First-principles data

Crystal	Functional	Energy difference ΔE with respect to the starting configuration [eV]
Si: silicon with 1 Sb added and 3 Si removed, in charge state +1, structure 75b9d1	PBEsol	0.54